{"compound": "Ti3Pt12Cu", "space_group": "P4/mmm, #123", "system": "with the lattice vectors of Mn3Pt12Cu", "method": "r²SCAN+rVV10", "average DOS within approximately ±0.4 eV of the Fermi level [states/eV per atom]": 0.548}
{"compound": "VCoGe", "space_group": "Pnma", "method": "DFT-PBEsol", "average DOS within approximately ±0.4 eV of the Fermi level [states/eV per atom]": 0.915}